{"compound": "LuSi₂Y", "space_group": "#6", "method": "HSE06 hybrid DFT", "DOS within ~0.4 eV of EF [states/eV per atom]": 0.398, "VRH shear modulus G [GPa]": 73.77, "E_Hill [GPa]": 176.7, "mixing energy relative to YSi and LuSi in the Cmcm structure [meV/atom]": 5.231, "isotropic Poisson ratio (VRH)": 0.198, "longitudinal sound velocity vl (polycrystalline) [km/s]": 5.540}
{"compound": "As₃InPd₄Sr₂", "space_group": "#21", "system": "Pt_Pd (site 1 of 3), 1 out of 12", "method": "HSE06 hybrid DFT", "DOS within ~0.4 eV of EF [states/eV per atom]": 0.429}
{"compound": "La2Ag3Cu2", "space_group": "C2/m", "system": "neutral N interstitial, 28-atom cell", "method": "DFT-LDA", "DOS within ~0.4 eV of EF [states/eV per atom]": 0.569}
{"compound": "Mg₃ScZn₈", "space_group": "#156", "system": "neutral v_Mg (next to 4 Mg and 12 Zn), calculated in a cell of 36 atoms", "method": "HSE06 hybrid DFT", "DOS within ~0.4 eV of EF [states/eV per atom]": 0.303}
{"compound": "V2Se3", "space_group": "C2/m", "system": "neutral Se vacancy (site 1 of 3), 30-atom cell", "method": "r²SCAN+D3(BJ)", "remark": "doubtful", "DOS within ~0.4 eV of EF [states/eV per atom]": 0.311, "electron spin polarization in an energy window around EF [%]": 5.05, "total spin magnetic moment of the cell [μB]": 2.007, "largest local magnetic moment (spin contribution) [μB]": 1.914}
{"compound": "GeIrPt", "space_group": "#216", "system": "neutral Ge_Pt, calculated in a cell of 24 atoms", "method": "vdW-DF3-opt1", "DOS within ~0.4 eV of EF [states/eV per atom]": 0.300}
{"compound": "Au₂Ni", "space_group": "#139", "method": "DFT (PBEsol)", "DOS within ~0.4 eV of EF [states/eV per atom]": 1.176}
{"compound": "MoV₅", "space_group": "#164", "system": "Hf_V (site 1 of 3), 1 out of 30", "method": "r²SCAN+SOC", "DOS within ~0.4 eV of EF [states/eV per atom]": 1.333}
{"compound": "Si₂Ta", "space_group": "#153", "system": "Sn_Ta, 1 out of 9", "method": "HSE06 hybrid DFT", "DOS within ~0.4 eV of EF [states/eV per atom]": 0.251}
{"compound": "Sr2PdAg3Ga4", "space_group": "P-4m2", "method": "DFT (PBEsol)", "DOS within ~0.4 eV of EF [states/eV per atom]": 0.495}
{"compound": "MgRh₆W", "space_group": "#123", "system": "substitutional vanadium on the W site, 1 out of 4", "method": "DFT (PBEsol)", "DOS within ~0.4 eV of EF [states/eV per atom]": 0.873}
{"compound": "BaBi₄Cl₂O₆", "space_group": "#139", "system": "neutral v_Bi (site 1 of 2), calculated in a cell of 26 atoms", "method": "r2SCAN meta-GGA", "DOS within ~0.4 eV of EF [states/eV per atom]": 0.686}
{"compound": "PSn₃Zr₅", "space_group": "#193", "system": "As_P, 1 out of 4", "method": "HSE06 hybrid DFT", "DOS within ~0.4 eV of EF [states/eV per atom]": 0.397}
{"compound": "Hf3Zr3CN3", "space_group": "Cm", "system": "neutral N vacancy (site 1 of 3), 30-atom cell", "method": "MS1", "DOS within ~0.4 eV of EF [states/eV per atom]": 0.512}
{"compound": "InRu₃Sc₄", "space_group": "#123", "method": "r2SCAN meta-GGA", "DOS within ~0.4 eV of EF [states/eV per atom]": 0.497}
{"compound": "As₂In₆N₃P", "space_group": "#156", "system": "Zn_In (site 1 of 6), 1 out of 18", "method": "DFT (PBEsol)", "DOS within ~0.4 eV of EF [states/eV per atom]": 0.158}